GGA-PBEsol gives the band of the Si-O stretch of O bonded to Hf and Si (mixed with the bend of OH bonded to Si; 2 modes per cell) at the reacting site before the step O-H* + O-Hf(NEtMe)3* → (O)2Hf(NEtMe)2* + HNEtMe (earlier: Hf(NEtMe)4 binds at O-H and loses NEtMe as HNEtMe) on amorphous SiO2 with 4.1 OH per nm² (1.5 nm² cell) (remark: one small patch, and a learned potential made the glass) a mean bond length ⟨r⟩ of the stretching bonds of 1.626 Å.